First-principles data

Eu2H3S3Cl (Pm, #6) by r2SCAN+U, with Eu²⁺ and U = 5 eV => band gap calculated using r²SCAN+U with explicit 4f electrons 2.53 eV